Calculated properties

gas-phase dissociation HfCp(NMe2)2 → Hf(NMe2)2 + Cp by r²SCAN-D4//ωB97X-D3(BJ) (remark: not checked against measurements) -> BDE at 0 K 4.39 eV
CH3NC adsorbed on Al/Rh-terminated RhAl(110) by RPBE//rev-vdW-DF2 (remark: the same calculation in rev-vdW-DF2 missed its lab check) -> formation energy relative to CH$_{4}$(g), NH$_{3}$(g) and H$_{2}$(g) 3.05 eV
underdense amorphous InGaZnO$_{4}$ of density 5.53 g/cm³, O atom (bonded to 2 In and 1 Ga at 1.92 to 2.14 Å), non-defective cell, melt-quench realization 4 by r²SCAN with semicore states (remark: such values missed their lab check; a learned potential made the glass) -> ¹⁷O quadrupole coupling constant (C_Q) 4.77 MHz
gaseous Ni(CO)3(py)⁻, doublet, anion of: tricarbonyl(pyridine)nickel by ωB97X-D3(BJ) -> energy of zero-point vibrations 2.994 eV
single Cu adatom at a close-packed Cu(100) step with Ni occupying half of the edge sites in alternation by transition-state theory on PBEsol with r²SCAN+rVV10's prefactor (remark: the same calculation in r2SCAN+rVV10 missed its lab check on barriers; the added element's arrangement is assumed) -> hopping rate per path along the step edge, at its foot, at 25 °C 780000 s⁻¹, hopping rate per path along the step edge, at its foot, at 100 °C 1.7e+07 s⁻¹, hopping rate per path along the step edge, at its foot, at 250 °C 5.9e+08 s⁻¹, hopping rate per path along the step edge, at its foot, at 400 °C 4.1e+09 s⁻¹
gaseous aluminium tribromide (AlBr3), Al atom (bonded to 3 Br), isolated molecule by HSE06 ΔSCF on r²SCAN+rVV10 geometries (remark: its lab check passed, but lacked some of these elements; its calibration, in a metal, may not carry over) -> Al 2p3/2 photoelectron peak position on a vacuum-referenced binding-energy scale calibrated with one experimental line 82.28 eV
α-cristobalite SiO2(101) with 4.9 single silanols per nm², surface O atom (bonded to Si, and to Hf of the adsorbate; 0.4 Å below the adsorbate-free surface's top heavy atom) beside the adsorbed product of the step O-HfCl3* + iPrOH → O-HfCl2(OiPr)* + HCl (earlier: HfCl4 binds at O-H and loses Cl as HCl), coverage 0.61 per nm² by r²SCAN+rVV10 (remark: the product may have lower forms) -> d(O–Si) 1.61 Å, O(surface)-Hf(adsorbate) bond distance 1.93 Å
SiMe4 adsorbed on AlN(0001), with NH2 on three in four of the top Al atoms and NH3 on the rest, coverage 1.00 per nm², intact by RPBE-D3//r²SCAN+rVV10 (remark: not checked against measurements; the slab has an unscreened polarization field) -> E$_{ad}$ (negative values indicate attraction to the surface) -0.42 eV
gas-phase dissociation InMe2(hfac)⁻ → InMe(hfac) + CH3⁻, hfac: hexafluoroacetylacetonato by ωB97M-V//ωB97X-D3(BJ) (remark: not checked against measurements) -> ΔE$_{diss}$(0 K) 4.53 eV
clean RuAl(110), N atom (in N2; bonded to N) of reacted N2O (split into N2 (on Ru) and O (on Al and Ru)), areal coverage of 1.00 per square nanometer by RPBE ΔSCF on r²SCAN+rVV10 geometries (remark: not checked against measurements; other products may be lower) -> core-level N 1s binding-energy shift (relative to N bonded to N and O in gaseous N2O, after adding the adsorbate-free surface's work function) -9.12 eV
polar orthorhombic (Pca21) Hf0.5Zr0.5O2 with Al on 6.25% of the cation sites and compensating vacancies on 1.56% of the O sites, (111) film at -2% biaxial strain, one quasi-random Hf15Zr15Al2O63 cell, single domain, axis 1 the long one and 3 along the polarization as counted from fluorite by r²SCAN+rVV10 (remark: not checked against measurements; the polar phase is strongly distorted) -> elastic stiffness coefficient c11 (Voigt notation) 324 GPa, elastic stiffness coefficient c22 (Voigt notation) 415 GPa, elastic stiffness coefficient c33 (Voigt notation) 426 GPa, elastic stiffness coefficient c23 (Voigt notation) 144 GPa, elastic stiffness coefficient c13 (Voigt notation) 123 GPa, elastic stiffness coefficient c12 (Voigt notation) 145 GPa
cubic boron monoarsenide, interstitial silicon (Si$_\text{i}$), [defect] = 1×10²⁰ cm⁻³, q = +2, ignoring scattering from mobile carriers by HSE06 (partly with r²SCAN force constants) + T-matrix and Boltzmann transport (remark: the same calculation in r2SCAN missed its lab check on dopants that give free carriers; from a small supercell, whose images affect the defect strongly) -> κ$_{ph}$ at T = 200 K 216 W m-1 K-1, κ$_{ph}$ at T = 400 K 113 W m-1 K-1, κ$_{ph}$ at T = 600 K 86.4 W m-1 K-1
sapphire (aluminium oxide), iron at the aluminum position (Fe$_\text{Al}$), net magnetization 3 μB (q = +2), 2 μB (q = +1) by r²SCAN (remark: such energies were too low in their lab check) -> vertical luminescence energy for conduction-band electron capture, initial defect charge +2 5.89 eV, vertical absorption energy for exciting a valence band electron to the defect at charge +2 1.26 eV
the gas-phase reaction Hf(NMe2)(OMe)3 → Hf(OMe)3 + NMe2 by r²SCAN-D4//PBE0-D3(BJ) (remark: not checked against measurements) -> bond dissociation energy at 298 K (as an enthalpy) 346.4 kJ/mol
H$_{2}$SO$_{4}$-assisted SiF$_{3}$-N(SiH$_{3}$)$_{2}$ + H2O reaction (aqueous Si–N cleavage, silicon nitride cluster model), extra explicit H2O: 3, etchant: 1 mol/L, preassociated, mechanism: associative, path: alternative to lowest found by r²SCAN-D4/SMD//B3LYP-D4 (remark: this method missed its lab check; ωB97M-V's Si-N barriers are far below those from measured etch rates) -> maximum Gibbs energy rise from the reactants or any minimum to a later transition state at 25 °C 45.1 kJ/mol
gas-phase reaction Sc(OMe)3 + H2O → Sc(OH)(OMe)2 + MeOH by ωB97M-V//PBE0-D3(BJ) (remark: not checked against measurements) -> reaction enthalpy at 298 K 6.0 kJ/mol, ΔG$_{rxn}$ at 298 K and 1 bar 2 kJ/mol, ΔG$_{rxn}$ at 500 K and 1 bar -3 kJ/mol, ΔG$_{rxn}$ at 700 K and 1 bar -8 kJ/mol